DFT results

HSE06 hybrid DFT run on A-lanthanum(III) oxide, Mn substitutional on La (MnLa), charge +1, spin 3/2, about Cs symmetry, nucleus: La with 7 O at 2.36 to 2.70 Å, 3.95 Å from the atom with the most spin, mean of 2 alike (remark: hardly checked against measurements for such a metal; this charge is never the stable one; the isotropic part lacks core polarization) finished: lanthanum-139 principal hyperfine constant closest to zero = 0.04 MHz, lanthanum-139 principal hyperfine constant A2 (second largest in magnitude) = -0.21 MHz, largest-magnitude principal value of the ¹³⁹La hyperfine tensor = -1.44 MHz
DFT (PBEsol) run on P adatom on Pt(100) (remark: not checked against measurements) finished: adatom adsorption energy E_ads (gas-phase atom as zero, negative if bound) = -7.088 eV
r²SCAN on r²SCAN+rVV10 geometries run on clean Ru(0001), surface Ru atom (bonded to 9 Ru, and to C and Ru of the adsorbate; 0.1 Å above the adsorbate-free surface's top heavy atom) beside intact adsorbed RuCp2, 0.99 nm⁻² coverage (remark: partly dissociated, with a bond stretched by over 18%) finished: ground-state QTAIM charge of Ru = 0.08 e, final-state Bader charge of Ru, including the core-hole charge = -0.22 e
r²SCAN+rVV10//rev-vdW-DF2 run on reaction SiH4* → SiH3* + H* on Si-terminated MnP-type RhSi(011) (axes b < a < c) precovered with 4.4 PF3 per nm², A = 1.58 nm² (remark: the same calculation in rev-vdW-DF2 missed its lab check on clean surfaces' barriers; any barrier to entering the layer is left out; no saddle was found on the path; the top lies below the separated reactants or products) finished: barrier along the proposed path, relative to the gas-phase reactant = -0.37 eV
ωB97X-D3(BJ) run on encounter complex of Ta(CH3)3Cl2 and SiHCl preceding the gas-phase insertion that yields Ta(SiHCl2)(CH3)3Cl, multiplicity: singlet finished: entropy relative to the separated reactants at 298 K and 1 bar = -176.0 J/(mol K), tantalum–hydrogen interatomic distance for the additional bond joining the reactants = 1.97 Å, MBO of the extra Ta–H bond between the two reactants = 0.35, Hirshfeld charge of the first reactant fragment = 0.08 e
r²SCAN+rVV10 run on initially bare tetragonal SrTiO3(001), SrO-ended, after adsorbing 14.9 HCl per nm², 1.21 nm² cell (remark: a lower structure may exist; a rebuilt layer, which a real surface needn't reach; from a provisional projection) finished: initial mean ICOHP of intact Sr–O backbonds, surface Sr later bonded to 3 added Cl = -0.62 eV, average Sr-O back-bond ICOHP after surface modification (unbroken bonds, surface Sr with 3 added Cl) = -0.56 eV
HSE06 ΔSCF on r²SCAN+rVV10 geometries run on bare Ge(100), with buckled dimers (p(2×2)), N atom (in C2H6N; bonded to 2 C, and to Ge of the surface) of the adsorbed product of the step Sn(NMe2)4 → Sn(NMe2)3* + NMe2*, coverage 0.78 per nm² (remark: its lab check passed, but had no case like this; the product may have lower forms) finished: N 1s core-level binding energy (CLBE, from the surface's pre-adsorption vacuum level, aligned to one measured peak) = 402.63 eV
PW6B95-D3(BJ)//ωB97X-D3(BJ) run on gas-phase oxidative addition Rh(C2H4)(acac) + H2S -> RhH(C2H4)(acac)(SH) (acac = acetylacetonate), acac: acetylacetonate (remark: the same calculation in ωB97M-V missed its lab check on activation energies) finished: 298 K activation enthalpy for the singlet channel measured from the separated-reactant asymptote = -95.3 kJ/mol
r²SCAN+rVV10 run on freestanding (100)-oriented antipolar Pbca Hf0.5Zr0.5O2 thin film with a thickness of 6 cation layers, indexed with a = 10.0 Å, b = 5.2 Å, c = 5.1 Å, alternating Hf/Zr layers, coverage of 1 HF per 27 Å² surface cell on each side (remark: not checked against measurements) finished: interlayer relaxation between cation layers 1 and 2 relative to the bulk (numbered from the surface, averaged over both faces) = -0.2 %, interlayer relaxation between cation layers 2 and 3 relative to the bulk (numbered from the surface, averaged over both faces) = 0.0 %, interlayer relaxation between cation layers 3 and 4 relative to the bulk (numbered from the surface, averaged over both faces) = -0.1 %
r2SCAN meta-GGA run on N at the coincidence interface of Rh(111) with N-terminated WC-type TaN(0001), solute coverage 1 atom per 1.00 nm², 16:13 coincidence cell, 13.9° rotation, TaN strained 1.5% and 1.5% (remark: this method missed its lab check; an idealized interface, with no sites tried inside the TaN; the host has moments that may be an artifact; the fracture surfaces are metastable) finished: Rice-Wang embrittlement energy per solute atom, signed negative for embrittlers and positive for cohesion enhancers, solute ending up on the Rh fracture surface = -1.62 eV, work of separation with solute minus that without, per area (solute on the Rh side of the fracture) = -0.26 J m-2
harmonic transition-state theory on r²SCAN+rVV10//rev-vdW-DF2 run on the reaction Ru(chd)(CO)3* → Ru(chd)(CO)2* + CO* on Al-terminated RuAl(100) precovered with 14.9 Al per nm², 1.61 nm² cell, chd: 1,3-cyclohexadiene (remark: the same calculation in rev-vdW-DF2 missed its lab check on clean surfaces' barriers; the saddle has no imaginary mode on a rigid slab; the layer is metastable; may be too fast, as any rise to the separated fragments isn't counted) finished: log10 of the reaction probability per gas-surface collision at 300 °C = 0.0
transition-state theory with Eckart tunneling on PW6B95-D3(BJ)//ωB97X-D3(BJ) run on the gas-phase protolysis YCp3 + HCl → YCp2Cl + CpH (remark: the same calculation in ωB97M-V missed its lab check on rates; overstated, as the saddle lies below the reactants) finished: log₁₀ of the rate coefficient in cm³ molecule⁻¹ s⁻¹ at 100 °C in the high-pressure limit = -11.6, log₁₀ of the rate coefficient in cm³ molecule⁻¹ s⁻¹ at 200 °C in the high-pressure limit = -11.8, log₁₀ of the rate coefficient in cm³ molecule⁻¹ s⁻¹ at 300 °C in the high-pressure limit = -11.9, log₁₀ of the rate coefficient in cm³ molecule⁻¹ s⁻¹ at 400 °C in the high-pressure limit = -12.0
HSE06 ΔSCF on r²SCAN geometries run on cubic yttrium(III) oxide [Ia-3], pair made of a Ge substitutional on Y and a F substitutional on O (GeY–FO), charge +2, on the Y site with 6 O at 2.25 to 2.33 Å, atom: O with 1 Ge at 1.80 Å and 3 Y at 2.41 to 2.46 Å, 1.8 Å from the defect (remark: such values missed their lab check) finished: O 1s core-level shift (CLS) referenced to the ideal bulk crystal = 1.73 eV
r²SCAN + harmonic transition-state theory run on unsaturated Si bond (back bonds to two Si and one O) near SiO2/Si(001), model 3, 0.7 Å into the Si from interface 2, total charge 0, reaction: Si-H + HF → Si-F + H2 (remark: one path at one site in one model; an end point may not be fully relaxed; the path dips below its end; the products have a lower arrangement; only H's modes are counted; no tunnelling; not checked against measurements) finished: reverse-rate isotope ratio, H over D, at T = 125 °C = 2.2, reverse-rate isotope ratio, H over D, at T = 400 °C = 2.1
r²SCAN+rVV10//rev-vdW-DF2 run on elementary step CH3CH2CH2CH3* → CH3CH2CH2CH2* + H* on the Si-terminated (210) surface of HfSi (cell with b < c < a) (remark: not checked against measurements) finished: ΔrE for separately adsorbed species = 0.52 eV
harmonic transition-state theory on RPBE//rev-vdW-DF2 run on Si(CH3)2(N(C(CH3)(NCH3))(CH3))* → Si(CH3)(N(C(CH3)(NCH3))(CH3))* + CH3* on Co(0001) finished: log10 of the forward rate coefficient in s⁻¹ at 200 °C = 3.6, log10 of the forward rate coefficient in s⁻¹ at 300 °C = 5.1, log10 of the forward rate coefficient in s⁻¹ at 400 °C = 6.2, log10 of the backward rate constant in site⁻¹ s⁻¹ at 300 °C and unit coverages = 5.1
HSE06 on r²SCAN geometries run on a-InGaO (In:Ga = 1:2), O atom (bonded to 1 In and 2 Ga; 3.47 Å from the defect) at interstitial H (charge -1; as a hydroxyl; nearest metals Ga at 2.4 Å, Ga at 2.6 Å, In at 2.7 Å, Ga at 2.9 Å and In at 2.9 Å) (remark: such values missed their lab check; a learned potential made the glass; metals trap two of the electrons, and in HSE06 such forms are almost never as stable as charge +1; includes a lasting rearrangement of the glass) finished: oxygen-17 quadrupolar coupling C_Q = 6.32 MHz
RPBE//rev-vdW-DF2 run on H loss from Si3H8* to form SiH3SiH2SiH2* and H* on the Si-terminated (111) facet of C54-type TiSi2 already bearing 5.9 I adatoms per nm², A = 1.36 nm² (remark: the layer has a lower arrangement that the search missed; the layer rearranges into a higher form than its reference, and a lower one may exist; any barrier to entering the layer is left out) finished: transition-state level on the energy profile, with the gas-phase reactant as zero = 1.56 eV
transition-state theory with Eckart tunneling on r²SCAN-D4//ωB97X-D3(BJ) run on gas-phase reaction MoH2Cp2 + Si(OCH3)(OSiH3)3 → MoH2(CH3O)Cp + Si(OSiH3)3(cyclo[CHCHCHCHCH]), second reactant: a molecular model of a methoxy group; surface modeled: silica (remark: not checked against measurements) finished: log₁₀ of the rate coefficient in cm³ molecule⁻¹ s⁻¹ at 100 °C in the high-pressure limit = -45.8, log₁₀ of the rate coefficient in cm³ molecule⁻¹ s⁻¹ at 200 °C in the high-pressure limit = -39.9, log₁₀ of the rate coefficient in cm³ molecule⁻¹ s⁻¹ at 300 °C in the high-pressure limit = -36.0, log₁₀ of the rate coefficient in cm³ molecule⁻¹ s⁻¹ at 400 °C in the high-pressure limit = -33.2
ωB97M-V/C-PCM//B3LYP-D4 run on Hf–O bond cleavage in Hf(OH)3-OHf(OH)3 (HfO2 cluster model) by HF2⁻ and NH4⁺ in aqueous solution, microsolvated by 3 additional waters, etchant at 1 mol L⁻¹ with its components already associated, alternative to the lowest-energy path found, new group first adds to the metal (remark: this method missed its lab check; the metal has fewer neighbors than in many solids, so may react far more easily than its film; the metal may hold too few waters; ωB97M-V's barriers on metals are below measured ones; forms with a further bridge, which can be much lower, were left out) finished: ΔG‡ at 25 °C (maximum rise in G from the reactants or any prior minimum) = 53.6 kJ/mol
r²SCAN+rVV10 run on slab model of the monoclinic ZrO2 (001) surface (P21/c, free-standing, 6 cation layers), 2x1 cell, bare film, Dy-doped at 2 Zr sites with 1 O vacancy, cell area 54 Å², dopants in the 2nd cation layer (remark: not checked against measurements; includes a lasting rearrangement of the host) finished: E_sol per Dy (bixbyite Dy2O3 → monoclinic ZrO2) = -0.066 eV per Dy, doping-induced change in the vacuum level difference (dopant-side surface minus opposite surface) = -0.56 eV
ωB97M-V//ωB97X-D3(BJ) (ωB97X-V for some structures) run on vapor-phase ligand metathesis of Co(CH2CHCH2)(CO)3 with AlH(CH3)2 giving CoH(CO)3 and Al(CH2CHCH2)(CH3)2 (remark: not checked against measurements; the saddle lies below the separated products) finished: 298 K activation enthalpy for the singlet channel measured from the separated-reactant asymptote = 45.5 kJ/mol
optB88-vdW//rev-vdW-DF2 run on step Si2H6* → SiH3SiH2* + H* on hfac-precovered Ir(211) (1.6 hfac/nm²), 1.82 nm² cell, hfac: hexafluoroacetylacetonate (remark: the same calculation in rev-vdW-DF2 missed its lab check on clean surfaces' barriers; a bond is so stretched that an adsorbate may be little more than its pieces) finished: reverse reaction barrier with respect to separately adsorbed products = 2.59 eV
r2SCAN meta-GGA run on Ru substituting for Cu at the (211) twin boundary in θ-CuAl2, solute on the Cu site 2.8 Å away from the interface plane, boundary area of 0.74 nm² per solute atom (remark: not checked against measurements) finished: solute binding energy relative to a substitutional site in bulk CuAl2, negative if bound = -0.32 eV